First-principles data

| Crystal | Symmetry | Case | Method | Remark | E_f [eV per atom] |
|---|---|---|---|---|---|
| Ga₂InAlN₂As₂ | Pc | 2/2 superlattice | GGA-PBE | - | -0.23 |
| In₂Al₂P₂BiSb | Pm | 1/1 superlattice | r²SCAN | doubtful: it includes the strain energy of another functional's geometry | -0.18 |
| SnK₂GeSb₂ | P3m1 | 1/1 superlattice | PET-OMAD-S (machine-learned potential) | - | -0.30 |
| Zr₃Hf₃C₂N₂ | R32 | 1/1 superlattice | GGA-PBEsol | - | -1.17 |
| GaLiS₂ | P3̄m1 | - | PET-OMAD-S+D3(BJ) (machine-learned potential) | - | -1.07 |
| MoWN2 | P-3m1 | 1 + 1 superlattice | SCAN | doubtful: it includes the strain energy of another functional's geometry | -0.32 |
| HfTiCN | P-6m2 | 4 + 4 superlattice | RPBE | doubtful: it includes the strain energy of another functional's geometry | -1.01 |
| Al₂AsP | P4/mmm | 1/1 superlattice | LDA | - | -0.31 |
| Cu₃NiIr₂Co₂ | P1 | 2/2 superlattice | MACE-MPA-0 (machine-learned potential) | - | 0.12 |
| AgPtMo₂ | Pmm2 | - | MACE-MPA-0 (machine-learned potential) | - | 0.12 |
| SnP | P3̄m1 | - | MACE-MPA-0 (machine-learned potential) | doubtful: it relaxed to a cell whose proportions differ from the given one's by over 8% | -0.01 |
| SnGePAs | Cm | - | GGA-PBE | doubtful: it includes the strain energy of another functional's geometry | 0.04 |